DFT results

compound & symmetry & theory & remark & bulk modulus [GPa] \\
\hline
ZnCr$_{2}$ & I4/mmm, no. 139 & PET-OMat-S (machine-learned potential) & not the ground state; doubtful: the cell is unstable against strain in DFT & 11 \\
Zn$_{2}$CdBeSe$_{4}$ & R3m, no. 160 & SevenNet-0 (machine-learned potential) & - & 58 \\
AlScN$_{2}$ & Pmmm, no. 47 & DFT-r2SCAN & - & 237 \\
TiAgLiMgSe$_{4}$ & I$\bar{4}$, no. 82 & DFT-PBEsol & - & 42 \\
AgAlP2Se5S & P1 & rVV10 & - & 32 \\
CuIr$_{2}$W & I4/mmm, no. 139 & DFT-PBEsol & - & 326 \\
IrRh2Al4 & Cmmm & PET-OMat-S (machine-learned potential) & - & 163 \\
BiSb$_{3}$P$_{4}$Te$_{4}$ & P1, no. 1 & MACE-MPA-0+D3(BJ) (machine-learned potential) & - & 22 \\
Y2CuZnP2O2 & P-4m2 & MACE-MPA-0 (machine-learned potential) & - & 106 \\
RhFeHf$_{2}$ & P4/mmm, no. 123 & DFT-PBEsol & - & 185 \\
Al$_{2}$CaC$_{2}$ & P$\bar{3}$m1, no. 164 & DFT-PBEsol & - & 130 \\
CdZn3SeTe3 & Amm2 & PBEsol+D3(BJ) & - & 56 \\
ZnSr$_{3}$N & Pm$\bar{3}$m, no. 221 & SevenNet-0 (machine-learned potential) & - & 38 \\
FeNi2HgN & P4/mmm & SevenNet-l3i5 (machine-learned potential) & - & 202 \\
Ti4IrRh & P4/mmm & DFT-PBEsol & - & 187 \\
Zr8Fe3Ni & P422 & DFT-PBEsol & - & 128 \\
Ge4SSe2Te & Cmmm & DFT-PBEsol & - & 64 \\
TlRbI$_{2}$ & R3m, no. 160 & PET-MAD-S 1.6 (machine-learned potential) & - & 12 \\
V$_{4}$C$_{3}$ & C2/m, no. 12 & DFT-PBEsol & - & 251 \\
VCoGa2 & P4/mmm & DFT-HSE06 & - & 181 \\
TaHfWMo & P4mm & PET-OMat-S (machine-learned potential) & - & 186 \\
In$_{2}$Sr$_{2}$Si$_{2}$PN$_{5}$ & P1, no. 1 & MACE-MPA-0+D3(BJ) (machine-learned potential) & - & 89 \\
VCsTe$_{2}$ & C2/c, no. 15 & PET-OMat-S (machine-learned potential) & - & 9 \\
NiIr$_{2}$ & Immm, no. 71 & DFT-PBEsol & - & 338 \\